Computed values

[r²SCAN] orthorhombic MgCaB8 in Pmn21: density ρ = 2.671 g/cm^3, mean nearest-neighbour distance = 1.871 Å, lattice parameter a = 4.380 Å, lattice parameter b = 5.407 Å, c-axis length = 7.921 Å, mean nearest-neighbour (NN) distance of magnesium for a coordination number of 11 = 2.679 Å